Calculated properties

LDA on r2SCAN+rVV10 geometries predicts that the (10-10)-plane 180° domain wall of wz-SiC (the zigzag inversion boundary IDB*, at -4% biaxial strain across the polar axis) (remark: not checked against measurements; the path didn't fully converge) has an energy barrier for domain-wall motion by one step, per unit area of 1223.0 mJ/m².
r2SCAN+rVV10 predicts that the 180° domain wall on (110) in tetragonal KNbO3 (at -2% biaxial strain across the polar axis) (remark: not checked against measurements; the path didn't fully converge) has an energy barrier for domain-wall motion by one step, per unit area of 113.1 mJ/m².
RPA@r2SCAN on r2SCAN+rVV10 geometries gives the (10-10)-plane 180° domain wall of wz-AgI (the zigzag inversion boundary IDB*) (remark: not checked against measurements; a lower form on the path isn't counted; in a short cell, with convergence untested) an energy barrier for domain-wall motion by one step, per unit area of 69.0 mJ/m².
DFT (PBEsol) predicts that the 180° domain wall on (010) in polar orthorhombic (Pca21) HfO2 (with the tetragonal pattern reversed and the polar layers shifted by half a cell, strained across the polar axis by 0% along a and +1.5% along b) (remark: not checked against measurements; the cell's two walls differ; the path didn't fully converge; a lower form on the path isn't counted) has an energy barrier for collective wall migration by one step (O remains in its cation tetrahedron) of 227.0 mJ/m².
DFT (PBEsol) gives the (10-10)-plane 180° domain wall of wz-BN (the zigzag inversion boundary IDB*, at -2% biaxial strain across the polar axis) (remark: not checked against measurements; the path didn't fully converge) an energy barrier for domain-wall motion by one step, per unit area of 1666.7 mJ/m².
HSE06 on r2SCAN+rVV10 geometries gives the 180° domain wall on (100) in polar orthorhombic (Pca21) ZrO2 (with the tetragonal pattern kept and the polar layers shifted by half a cell, at +1% biaxial strain across the polar axis) (remark: not checked against measurements; no true barrier, as the top lies below an end in this method) an energy barrier for collective wall migration by one step (O remains in its cation tetrahedron) of -12.2 mJ/m².
HSE06 on r2SCAN+rVV10 geometries gives the (100) 180° DW in the tetragonal phase of BaTiO3 (at -3% biaxial strain across the polar axis) (remark: not checked against measurements; may not be converged with the cell's length) an energy barrier for domain-wall motion by one step, per unit area of 204.9 mJ/m².